Computed values

GGA-PBE gives BC2P (P2221) a formation energy of 0.18 eV per atom.
PBE+U gives hexagonal CrMn3O8 (P6_3mc) a formation energy of -1.83 eV per atom.
PW91 predicts that orthorhombic ZrHf2O6 (C222) (remark: doubtful: it includes the strain energy of another functional's geometry) has a formation energy of -3.25 eV per atom.
PET-OMat-S (machine-learned potential) predicts that ZrNiGe2Si2 (C2) has a formation energy of -0.13 eV per atom.
DFT-LDA predicts that hexagonal HfIrSi (P-62m) has a formation energy of -1.11 eV per atom.
GGA-PBE gives cubic Pd3Te (Fm-3m) (remark: doubtful: it includes the strain energy of another functional's geometry) a formation energy of -0.07 eV per atom.
DFT-LDA gives hexagonal MoPtSe4 (P-6m2) (remark: doubtful: it includes the strain energy of another functional's geometry) a formation energy of -0.28 eV per atom.
MS2 predicts that rhombohedral TlInV2O6 (R-3) (ordering with R-3 symmetry, 0% of pairs unlike) (remark: doubtful: it includes the strain energy of another functional's geometry) has a formation energy of -1.62 eV per atom.
SevenNet-0 (machine-learned potential) predicts that rhombohedral BiTiO3 (R3m) has a formation energy of -2.07 eV per atom.
GGA-PBE predicts that orthorhombic Nb3HfO8 (Immm) (remark: doubtful: it includes the strain energy of another functional's geometry) has a formation energy of -2.67 eV per atom.
LAK gives trigonal Ti2SbAsTe5 (P3m1) (remark: doubtful: it includes the strain energy of another functional's geometry) a formation energy of -0.07 eV per atom.
GGA-PBEsol gives monoclinic GdGaAl2O6 (Cm) a formation energy of -2.82 eV per atom.
DFT-LDA gives orthorhombic PdNiSi2 (Pmc2_1) (remark: doubtful: it includes the strain energy of another functional's geometry) a formation energy of -0.59 eV per atom.
PET-OMat-S (machine-learned potential) gives rhombohedral ordered Sc0.5Al0.5N (R3m) a formation energy of -1.44 eV per atom.
vdW-DF-C09 gives trigonal Zr4Al2CN (P-3m1) (remark: doubtful: it includes the strain energy of another functional's geometry) a formation energy of -1.06 eV per atom.
GGA-PBEsol predicts that Ir5Co3Al8 (Pmmm) has a formation energy of -0.83 eV per atom.
rSCAN gives cubic MgCdTi4O8 (F-43m) (remark: doubtful: it includes the strain energy of another functional's geometry) a formation energy of -2.89 eV per atom.
rev-vdW-DF2 gives hexagonal ScBN2 (P-6m2) a formation energy of 0.22 eV per atom.
revPBE predicts that tetragonal Ba2ScTaO6 (P4/mmm) (remark: doubtful: it includes the strain energy of another functional's geometry) has a formation energy of -3.11 eV per atom.
GGA-PBEsol predicts that tetragonal ordered Sn0.0625Ge0.0625Si0.875 (P-42m) has a formation energy of 0.04 eV per atom.
r²SCAN gives Fe5CoPtNi (P4/mmm) (remark: doubtful: it includes the strain energy of another functional's geometry) a formation energy of -0.09 eV per atom.
TPSS predicts that a freestanding sheet of BiSbSeTe2 (remark: doubtful: it includes the strain energy of another functional's geometry) has a formation energy of -0.26 eV per atom.
PBE+U predicts that tetragonal Sr2FeTl2O6 (I4/mmm) has a formation energy of -1.94 eV per atom.
GGA-PBE gives orthorhombic CuZr (Cmcm) a formation energy of -0.15 eV per atom.
PET-MAD-S 1.6 (machine-learned potential) predicts that In4Al2As5Sb (Cm) has a formation energy of -0.38 eV per atom.
MACE-MPA-0 (machine-learned potential) gives tetragonal Ru2MoSi6 (I4/mmm) a formation energy of -0.32 eV per atom.
GGA-PBEsol predicts that Mn2Pd3Ni3 (P4mm) has a formation energy of -0.10 eV per atom.
GGA-PBE predicts that rock-salt cadmium(II) sulfide (Fm-3m) has a formation energy of -0.50 eV per atom. In experiments on CdS (greenockite, P63mc), the formation enthalpy is -0.839 eV/atom (298.15 K).
SevenNet-0 (machine-learned potential) gives InAlO3 (I4/mcm) a formation energy of -2.12 eV per atom.
rev-vdW-DF2 predicts that monoclinic W2MoReSe8 (Pm) has a formation energy of -0.43 eV per atom.
GGA-PBEsol predicts that BaCd4La (F-43m) has a formation energy of -0.30 eV per atom.
r²SCAN predicts that orthorhombic BaSrTa2O6 (Amm2) (remark: doubtful: it includes the strain energy of another functional's geometry) has a formation energy of -2.96 eV per atom.